Simulation summary

At the RPBE//r2SCAN+rVV10 level, the reaction Co* + en(g) → Co(en)* (en = ethylenediamine) at a top Co atom (originally bonded to 5 Cl) on (10-14) surface of CoCl<sub>2</sub> (1.49 nm² cell) (remark: not checked against measurements) shows a reaction energy of the ligand's uptake of -0.76 eV.

According to optB88-vdW//r2SCAN+rVV10, the reaction RuO3(OH)* + H2 → (RuO3(OH)·H2)* (with its H-H bond parted) on TiN(111), with a full layer of O in the places of the next N, and H on one O in three, carrying the product of O-H* + RuO4 → O* and (RuO4·H)* (0.93 nm² cell) (remark: not checked against measurements; a structure isn't fully relaxed; other bonds change too; the path runs on past a lower product; the reference surface relaxed to a lower form) has a reaction energy to the adsorbed products relative to the separated reactants (annealed surface) of -1.14 eV.

At the r2SCAN+rVV10 level, a free-standing HfO<sub>2</sub> slab (parent phase: polar orthorhombic Pca21, orientation: (001), cation layers: 6) (polar axis c, 1×2 cell, with 2 × (OH⁻ added on the positive face and H⁺ added on the negative face), doped with 2 Sm for Hf and 1 O vacancy per 52 Å² cell, dopants in the outermost cation layer at the polarization's positive face) (remark: not checked against measurements; includes a lasting rearrangement of the host; sensitive to the arrangement of H; the k-mesh can miss a band edge; 4f levels left out) shows an ionization energy I at the face with positive polarization charge of 6.22 eV, an ionisation energy I of the surface with negative bound charge of 5.45 eV, an electron affinity (positive polarization face) of 2.42 eV, an electron affinity (negative polarization face) of 1.65 eV and a theoretical band-gap energy (counting any surface states) of 3.80 eV.

At the PBEsol ΔSCF on r2SCAN+rVV10 geometries level, a surface O atom (bonded to Si, and to Al of the adsorbate; 0.4 Å below the adsorbate-free surface's top heavy atom) beside reacted AlMe3 (split into C2H6Al (on F and O) and CH3 (on Si)) on amorphous SiO<sub>2</sub> with 4.1 F atoms/nm² (coverage 0.69 per nm²) (remark: its lab check passed, but had no case like this; one small patch, and a learned potential made the glass; the surface is metastable, as it has a lower form; other products may be lower) shows an O 1s binding energy (referenced to the vacuum level of the adsorbate-free surface, calibrated to one measured line) of 537.64 eV and an O 1s binding energy shift relative to the substrate peak of -1.14 eV.

According to scalar-relativistic r2SCAN, a pair of neutral Sr and Xe atoms in vacuum (lowest electronic state found, positive if the Xe end is positive) has a dipole moment at R = 0.8 Å of -1.35 D, a dipole moment at R = 0.9 Å of -1.23 D, a dipole moment at R = 1 Å of -1.20 D, a dipole moment at R = 1.1 Å of -1.04 D, a dipole moment at R = 1.2 Å of 0.76 D and a dipole moment at R = 1.3 Å of 1.07 D.

According to DFT-HSE06, a Na<sub>Si</sub> center in diamond cubic silicon has a (1+/0) level relative to the valence band maximum of 0.43 eV and a (1+/0) level's depth below the conduction band minimum of 0.71 eV. In the lab, Si (Fd-3m) shows a defect level below the conduction band of 0.0315 eV (for Na, donor, electrical).

At the DFT-HSE06 level, a Re<sub>B</sub> center in hexagonal boron nitride shows a nearest-neighbour Re–N distance, charge state -1 of 1.96 Å, an off-center displacement of Re (charge state -1) of 1.38 Å, a nearest-neighbour Re–N distance, charge state -2 of 2.01 Å and an off-center displacement of Re (charge state -2) of 1.48 Å.

At the DFT-r2SCAN level, the C<sub>Al</sub>–Ge<sub>Al</sub> center in α-alumina in R-3c, No. 167 (charge +2) shows an average Bader charge of 3 O atoms 1.7 Å from the defect center of -1.53 e, an average Bader charge of 3 O atoms 2.1 Å from the defect center of -1.39 e, an average Bader charge of 2 Al atoms 3.1 Å from the defect center of 2.52 e, an average Bader charge of 3 O atoms 3.1 Å from the defect center of -1.56 e, an average Bader charge of 3 Al atoms 3.8 Å from the defect center of 2.52 e and an average Bader charge of 3 O atoms 4.2 Å from the defect center of -1.68 e.